DFT (PBE) gives Ag8SnSe6 (Pmn21) a longest center-to-vertex distance in the Se coordination polyhedron of 2.926 angstrom.
DFT (PBE) predicts that copper indium selenide (CuInSe2) (Pmn21, orthorhombic) (-1% biaxial strain parallel to (010)) has a longest center-to-vertex distance in the Se coordination polyhedron of 2.710 angstrom and a lattice strain Δd/d0 of the (010) planes of 0.839 %.